First-principles data

Task: estimate the HSEsol result for tetragonal AmClO (space group P4/nmm) (remark: doubtful).
Answer: calculated band-gap energy 2.1 eV

Task: estimate the DFT-PBEsol result for a (110)-oriented orthorhombic Cd2OS surface (space group Cmc21) (7.0 Å thick film) (remark: doubtful: the cells may differ in a second way, such as a distortion that only some of them made, so their differences needn't come from the stated change).
Answer: calculated band-gap energy 1.3 eV

Q: What does HISS give for perovskite GaO3Y?
A: The calculated band-gap energy is 6.9 eV.

Task: estimate the hybrid DFT (HSE06) result for the (11-20) surface of Mg4Pd2GaAl (space group P-6m2) (6.6 Å film).
Answer: calculated band-gap energy 0.0 eV

Q: What does DFT (r2SCAN) give for a (10-11)-oriented D019 Ir3W surface (16.1 Å thick film)?
A: The calculated band-gap energy is 0.0 eV.

Q: What does hybrid DFT (HSE06) give for Fe2Si3Ge5As3P5 (space group P1)?
A: The calculated band-gap energy is 1.7 eV.

Q: What does DFT-PBEsol give for a (11-20)-oriented trigonal AuGa3Sc2 surface (space group P3m1) (10.8 Å thick film)?
A: The calculated band-gap energy is 0.0 eV.

Q: What does MGGAC give for trigonal Ag2I6Te (space group P-31m)?
A: The calculated band-gap energy is 1.8 eV.

Q: What does DFT (LDA) give for a (110)-oriented tetragonal CuHfTi surface (space group P4/nmm) (4.3 Å thick film)?
A: The calculated band-gap energy is 0.0 eV.

Task: estimate the r2SCAN+SOC result for a (110)-oriented tetragonal Al3Y4Zn surface (space group P4/mmm) (7.5 Å thick film).
Answer: calculated band-gap energy 0.0 eV

Task: estimate the hybrid DFT (HSE06) result for a (11-20)-oriented trigonal CdNa2STe surface (space group P3m1) (9.1 Å thick film).
Answer: calculated band-gap energy 2.6 eV

Q: What does GFN1-xTB (tight binding) give for orthorhombic Se8TaW3 (space group Pmm2)?
A: The calculated band-gap energy is 0.0 eV.

Task: estimate the PBEsol+DMFT result for a two-dimensional (2D) nanosheet of monoclinic Br6MnV2 (space group C2/m) (2 monolayers) (remark: not the ground state).
Answer: calculated band-gap energy 2.7 eV

Task: estimate the r2SCAN+SOC result for a (110)-oriented orthorhombic CaPt2Y surface (space group Amm2) (10.0 Å thick film).
Answer: calculated band-gap energy 0.0 eV

Task: estimate the DFT (r2SCAN) result for a slab cut parallel to the (110) plane of Hf2PdPt3 (about 7 Å thick, with nickel in place of the outermost palladium).
Answer: calculated band-gap energy 0.0 eV

Task: estimate the optPBE-vdW result for a (311)-oriented cubic Cu3Ge surface (space group Pm-3m) (11.0 Å thick film).
Answer: calculated band-gap energy 0.0 eV